{"formula": "ScAl3N4(11-20) slab", "sg": "P3m1, No. 156", "case": "slab thickness = 6.4 Å", "xc": "HSE06 hybrid DFT", "electron affinity [eV]": 2.10}
{"formula": "In4AlP3Sb2", "sg": "Cm", "case": "(010) surface, 8.5 Å film", "xc": "DFT (PBEsol)", "electron affinity [eV]": 3.96}
{"formula": "AsPTe3", "sg": "C2/m, No. 12", "case": "ultrathin sheet, 3L", "xc": "PBE+D3(BJ)", "electron affinity [eV]": 4.08}
{"formula": "Cu2InAlO4(11-20) slab", "sg": "P-3m1, No. 164", "case": "slab thickness = 7.7 Å", "xc": "PBEsol+U", "electron affinity [eV]": 4.24}
{"formula": "cadmium antimonide(010) slab", "sg": "Pbca, No. 61", "case": "slab thickness = 12.2 Å", "xc": "DFT-LDA", "electron affinity [eV]": 4.25}
{"formula": "cubic cadmium(II) fluoride(110) slab", "case": "slab thickness = 9.7 Å", "xc": "DFT (PBE)", "electron affinity [eV]": 4.64, "measured": "CdF2 (fluorite, Fm-3m): electron affinity = 4 eV (single crystal, photoemission yield)"}
{"formula": "GaAl4P4As(11-20) slab", "sg": "R3m, No. 160", "case": "slab thickness = 7.8 Å", "xc": "r2SCAN meta-GGA", "electron affinity [eV]": 4.20}
{"formula": "akimotoite (magnesium metasilicate)", "case": "(0001) surface, slab thickness = 9.2 Å", "xc": "PBE0@PBE", "electron affinity [eV]": 0.63}